Formula, Space group, Method, Result
NaBa3MoO6, C2/c, HSE06 hybrid DFT, calculated band gap 1.51 eV
CoNi₂, I4/mmm, r2SCAN meta-GGA, mean Bader basin volume (Co) 10.3 Å³; mean Bader basin volume (Ni) 10.7 Å³
ZrMo3B2C2, Amm2, r2SCAN meta-GGA, colour CIELAB (L*) 78; colour CIELAB (a*) -3; colour CIELAB (b*) 3; colour CIELAB (C*) 4
YNi₂RuGa₄, R-3m, r2SCAN meta-GGA, resistivity times mean free path along worst axis 44.4 ×10⁻¹⁶ Ω m²